compound; system; method; remark; molecular adsorption energy (negative if bound) [eV]
bare amorphous HfO2 substrate; MoF6 adsorbed, lateral cell area: 1.19 nm²; optB88-vdW//r²SCAN+rVV10; "not checked against measurements; a lower, reacted state exists; includes a rearrangement of the surface; one patch of a glass that a learned potential made"; -2.63
bare W(110); "MoCl5 adsorbed on a full inhibitor layer of (dimethylamino)dimethyl(3,3,3-trifluoropropyl)silane (bound by SiMe2(C2H4CF3)(NMe2) → SiC6H13NF3* + CH3*; 1.3 per nm²), less one molecule per cell,, 1.48 nm² cell"; rev-vdW-DF2//r²SCAN+rVV10; not checked against measurements; -5.88
amorphous SiO2 with adsorbed O-Co(CO)2* (OH density 4.1 per nm²) from the reaction of CpCo(CO)2 with O-H* that releases cyclopentadiene; H2 adsorbed, lateral cell area: 1.45 nm²; r²SCAN+rVV10; "not checked against measurements; one patch of a glass that a learned potential made; the precursor's own reaction is doubtful; the slab has a lower form"; -0.04
bare Ru(0001); "H2 adsorbed on a full inhibitor layer of N,N-dimethylaniline (bound by PhNMe2 → C8H10N* + ½ H2; 1.9 per nm²), 1.57 nm² cell"; rev-vdW-DF2//r²SCAN+rVV10; r2SCAN+rVV10 missed its lab check on layers' densities and losses; -0.11